formula & space group & case & theory & remark & result & lab value \\
\hline
HoNiIn4 & Cmcm & - & r2SCAN & 4f moments left out & magnetization M 0.0 μ_B/atom & - \\
Sn7Be8SiAs16 & I-4 & - & r²SCANh & - & volumetric mass density 5.10 g/cm³; signed distance to the hull of all other phases (positive above) 8 meV per atom & - \\
HgAg2GeSeS3 & Cm & - & r²SCAN+rVV10 & - & formation energy per atom -0.3 eV per atom & - \\
CuBa2O4 & I4/mmm & - & r²SCAN+rVV10 & - & modulus of rigidity 49 GPa; Young's modulus 127 GPa & - \\
Mn16GeSi15O48 & P1 & - & PBE0 & the magnetic order is undecided & magnetization M 0.0 μ_B/atom & - \\
CaMgGe & P4/nmm & - & r2SCAN & - & formation energy per atom -0.6 eV per atom & - \\
CdAsP & I2_12_12_1 & - & r²SCAN+rVV10 & - & formation energy per atom -0.1 eV per atom & - \\
SnZnSbP & Cc & temperature: 300, carriers: electrons, doping: 19 & r2SCAN & - & electron drift mobility along the second-best axis at room temperature from AMSET 6978 cm2/V·s; fraction of electron scattering due to polar phonons in the pure crystal at room temperature 92 %; inverse electron lifetime due to polar phonons in the impurity-free crystal at room temperature 3.0 per ps; AMSET-calculated mobility at room temperature for an electron concentration of 10¹⁹ cm⁻³ 1714 cm2/V·s; n-type electrical conductivity from AMSET at a carrier density of 10¹⁹ cm⁻³ and T = 300 K 2747 S/cm; electron DP constant 6.6 eV & - \\
IrTi & P4/mmm & (101) slab & r2SCAN & - & r2SCAN-calculated energy of nondissociative adsorption of H2O -1.02 eV & - \\
Au3Cu4Li & P4/mmm & - & r2SCAN & - & mean atomic volume 14 A^3/atom & - \\
AsTeSe4 & C2/m & (100) slab & r²SCAN+rVV10 & - & specific surface energy 0.2 J/m^2 & - \\
ordered Mg0.4Zn0.6 & Cmce & - & r2SCAN & - & mean atomic volume 18 A^3/atom & - \\
TaSe & R-3m & - & r²SCAN+D4 & - & mean atomic volume 21 A^3/atom & - \\
Ca8CoMn8Si7O32 & Cm & - & r²SCAN+U & - & formation energy per atom -2.9 eV per atom & - \\
Ag4K2S3 & C2/m & - & r2SCAN & - & magnetization M 0.0 μ_B/atom & - \\
Ti2CaF10 & P2_1/m & - & PBE0 & - & theoretical bandgap energy 7.3 eV & - \\
Cs2OHCl & P2_1/m & - & r²SCAN+rVV10 & - & volumetric mass density 3.87 g/cm³; signed distance to the hull of all other phases (positive above) 22 meV per atom; crystal binding energy relative to isolated atoms 3.40 eV per atom & - \\
Cu2BiO4 & I4_1/a & (211) slab & r²SCAN+rVV10 & - & specific surface energy 1.0 J/m^2 & - \\
ZnSc2N & P4/nmm & - & r2SCAN & - & magnetization M 0.3 μ_B/atom & - \\
Ru2ZrY & P4/mmm & (212) slab & PBEsol & - & vacuum work function 3.5 eV & - \\
MgSc2N & P6_3/mmc & (10-10) slab & r2SCAN & - & vacuum work function 3.3 eV & - \\
Hf15AgSi16 & Cm & - & r2SCAN & - & volumetric mass density 9.89 g/cm³; signed distance to the hull of all other phases (positive above) 60 meV per atom; crystal binding energy relative to isolated atoms 6.15 eV per atom; D(EF) 0.25 per eV per atom & - \\
InAs (indium(III) arsenide) & - & - & HSE06 with spin-orbit coupling & - & theoretical bandgap energy 0.3 eV & band gap = 0.35 eV (bulk) \\
GaInS3 & P6_1 & - & r²SCAN+rVV10 & - & volumetric mass density 3.99 g/cm³; signed distance to the hull of all other phases (positive above) 6 meV per atom; crystal binding energy relative to isolated atoms 3.76 eV per atom & - \\
ordered Mg0.25Cd0.75Te & P-43m & point defect Ni(i) & r2SCAN & - & interstitial nickel binding energy -1.92 eV; relaxation volume of one Ni interstitial 4.0 Å3; net cell magnetic moment change ΔM for one added Ni atom 0.00 Bohr magnetons & - \\
CdPt5 & Cmmm & - & r²SCAN+rVV10 & - & modulus of rigidity 69 GPa; Young's modulus 190 GPa & - \\
Al4SnC4 & P63mc & (21-30) surface & r2SCAN & - & specific surface energy 1.8 J/m^2 & - \\
Zr3C2 & C2/m & spin polarisation off & r2SCAN & - & formation energy per atom -0.8 eV per atom & - \\
ordered Hf0.875Zr0.125O2 & P1 & - & r²SCAN0 & - & mean atomic volume 11 A^3/atom & - \\
γ-Nb4N3 & I4/mmm & (100) slab & r2SCAN & - & vacuum work function 3.1 eV & - \\
Lu2Ba3O6 & I4/mmm & - & HSE06 & - & theoretical bandgap energy 3.9 eV & - \\
V8CrSc7O32 & C2 & - & r2SCAN & - & modulus of rigidity 48 GPa; Young's modulus 130 GPa & - \\